{"compound": "Si(100)-(2×1):F with one F per dimer atom", "system": "etch step (*O)2(*SiF)SiF + HF(g) → (*O)(*SiF)SiF2 + *OH (HF breaking the Si-O back bond; O inserted in two of its back bonds), simulation cell of 1.18 nm²", "method": "transition-state theory on RPBE//r2SCAN+rVV10", "remark": "r2SCAN+rVV10 missed its lab check on barriers", "log10 reaction rate (s⁻¹ per free site, from gas, 1 Torr, 25 °C)": -12.7, "log10 reaction rate (s⁻¹ per free site, from gas, 1 Torr, 250 °C)": -6.2, "log10 reaction rate (s⁻¹ per free site, from gas, 1 Torr, 600 °C)": -2.7}